DFT results

When Pca2₁ ZrO₂ with Gd on 12.5% and Nb on 12.5% of the cation sites (unstressed, one Zr₂₄Gd₄Nb₄O₆₄ SQS, uniform polarization inversion, SA-type oxygen displacement across the cation planes, Pbcm structure on the path) is calculated with r2SCAN meta-GGA (remark: not checked against measurements), the switching barrier E_b is 120.8 meV per formula unit, the ΔE between final and initial polarization states, E_final − E_initial, with dopants kept on their original sites is 1.1 meV per formula unit and the ferroelectric polarization P_s along c, half of the total reversal 2P_s is 69.6 μC cm⁻². When a complex of substitutional As on the Te site and an interstitial H atom in cubic cadmium telluride (charge 0, C3v symmetry, local vibrational mode: the 2nd highest of 3, a bend or wag of H across its bond to As, 2-fold degenerate) is calculated with HSE06 at r²SCAN's lattice, the harmonic wavenumber for a supercell of 64 lattice sites with single-k-point sampling is 447 cm-1. We ran DFT (PBEsol) on anatase TiO₂ with scandium replacing 3 of the titanium atoms and 1 scandium interstitial in every 16 formula units (energetically most favorable arrangement found, stress-free cell (P1), referred to ideal anatase axes with a ≤ b, mechanically clamped single-domain response at 0 K) (remark: the same calculation in r2SCAN+rVV10 missed its lab check; seems to include a switch that may be irreversible; the cell is polar, so this may be a frozen ferroelectric's response) and found that its secant permittivity along a between ±1 MV/cm is 91.2, its polarization change ΔP along a under 1 MV/cm applied in the dielectrically stiffer sense is 5.64 μC cm⁻², its energy storage density (ESD) at 1 MV/cm in the stiffer of the ±a directions is 2.76 J/cm³, its induced dipole moment per unit volume along a at 1 MV/cm (softer bias polarity) is 10.33 μC cm⁻² and its capacitive energy density at an a-axis electric field of 1 MV/cm with the softer polarity is 3.00 J/cm³. We ran PBEsol ΔSCF on r²SCAN+rVV10 geometries on a Si atom (in C4H11O3Si; bonded to 3 O, and to O of the surface) of the adsorbed product of the step O-Si(OEt)3* + H2O → O-Si(OH)(OEt)2* + EtOH (earlier: Si(OEt)4 binds at O-H and loses OEt as EtOH) on non-crystalline SiO₂ carrying 4.1 OH per nm² of surface (adsorbed at an areal density of 0.69/nm²) (remark: its lab check passed, but had no case like this; one small patch, and a learned potential made the glass; the surface is metastable, as it has a lower form; the product may have lower forms) and found that its binding energy E_b of the silicon 2p3/2 level with respect to the vacuum level of the surface without adsorbates (calibrated to one measured line) is 107.95 eV and its Si 2p3/2 binding energy shift relative to the substrate peak is -0.64 eV. We ran PBE0-D3(BJ)//ωB97X-D3(BJ) on the entrance-channel complex of the gas-phase PtCl₂(CO)₂ + N₂H₄ → Pt(NH₂)₂Cl₂(CO)₂ oxidative addition (2S+1 = 1) (remark: not checked against measurements) and found that its enthalpy change from the free reactants at 298 K is -28.2 kJ mol⁻¹. We ran transition-state theory on r²SCAN+rVV10 on the etch step (*Ge)2(*GeH)GeH + H2O(g) + H2O(g) → (*Ge)2(*GeH)Ge(OH) + H2(g) + H2O(g) (H2O replacing H, with a second H2O as the proton's relay) on H-terminated Ge(100)-(2×1) (one H per dimer atom) (computational cell spanning 1.28 nm² in the surface plane) (remark: this method missed its lab check on barriers) and found that its log10 of the elementary-step rate constant in s⁻¹ from the adsorbed state at T = 25 °C is -14.8, its log10 of the elementary-step rate constant in s⁻¹ from the adsorbed state at T = 250 °C is -4.2 and its log10 of the elementary-step rate constant in s⁻¹ from the adsorbed state at T = 600 °C is 1.3. When the reaction AlCH3(g) + NH2* → NH(AlH(CH3))* (insertion in a surface bond) at a surface Ga atom on otherwise H-covered GaN(0001) (H on three top atoms in four, a neighbouring Ga bears H, 1.05 nm² cell) is calculated with r²SCAN+rVV10 (remark: the surface rearranged as it relaxed), the zero-point energy correction to the activation energy from the adsorbed state is -0.18 eV, the ZPE(TS) − ZPE(separated reactants) is -0.05 eV, the zero-point correction to E_ads before reaction is 0.12 eV and the ZPE correction to the reaction energy, separated reactants → product is -0.02 eV. When gaseous C4F10 (name: decafluorobutane) is calculated with ωB97X-D3(BJ), the Hirshfeld partial charge on each fluorine atom is -0.07 e, the Hirshfeld q_min(C) is 0.13 e and the maximum C partial atomic charge (Hirshfeld) is 0.22 e.